Calculated properties

ordered Hf0.5Zr0.5O2 [Pc], nitrogen-for-oxygen substitution next to a carbon-for-oxygen substitution (N_{O}–C_{O}), ordered phase of the alloy, minimum-energy defect configuration at each q by DFT-r2SCAN (remark: not checked against measurements) => (1+/0) defect level above the top of the valence band 2.79 eV, linear pressure coefficient of ε(+1/0) − E_VBM -14 meV/GPa, pressure coefficient of the energy separation from the (+1/0) level up to the CBM 27 meV/GPa
baddeleyite-type HfO2, phosphorus-for-oxygen substitution (P_{O}), O sublattice position coordinated by 3 Hf atoms, mean separation 2.08 Å, total spin magnetization 1 μB (charge state +6), 0 μB (charge state +5), metastable state of the +5 defect by DFT-r2SCAN (remark: it has rearranged away from the named sites; one charge is never the lowest (negative U); an unsure charge correction; this method missed its lab check) => (6+/5+) defect level above the top of the valence band 0.59 eV, (6+/5+) defect level below the bottom of the conduction band 4.00 eV
α-quartz O2Si [P3_221], tellurium-for-oxygen substitution (Te_{O}), N↑ − N↓ equivalent to 1 μB at q = +1 and 0 μB at q = 0 by DFT-r2SCAN (remark: this method missed its lab check) => (1+/0) defect level above the top of the valence band 2.06 eV, (1+/0) defect level below the bottom of the conduction band 4.54 eV
Ge on S's site in free-standing monolayer 2H-WS2 by rev-vdW-DF2 (remark: such values missed their lab check) => (1-/2-) defect level above the top of the valence band 1.96 eV, (1-/2-) defect level below the bottom of the conduction band -0.10 eV, ε(-1/-2) vs. vacuum -3.97 eV